DFT results

Q: What does r2SCAN give for Fe on In's site with added H near the interface of amorphous HfO2 on amorphous In2O3 (3.0 Å into the amorphous In2O3 from interface 1) (remark: one site in one model; includes a wider rearrangement of the stack; not checked against measurements)?
A: The passivation reaction energy referenced to H2 molecules, with the Fermi level at mid-gap of amorphous In2O3 (negative = exothermic) is -2.03 eV.

Task: estimate the r²SCAN ΔSCF on r²SCAN+rVV10 geometries result for an O atom (in ClCrO2; bonded to Cr; accepting an H bond from O; one of 2 alike) of the adsorbed product of the step O-H* + CrO2Cl2 → O-CrO2Cl* + HCl on hydroxylated α-cristobalite SiO2(101) (single silanols, 4.9 OH/nm²) (coverage 0.61 per nm²) (remark: its lab check passed, but had no case like this; the product may have lower forms; less sure, as electrons probably drifted into a level that the hole pulls down).
Answer: O 1s BE (vs. E_vac of the adsorbate-free surface, one-point calibration to experiment) 537.80 eV, EB(O 1s) − EB(substrate O 1s) -0.18 eV and ΔBE_final(O 1s) vs. substrate peak -1.78 eV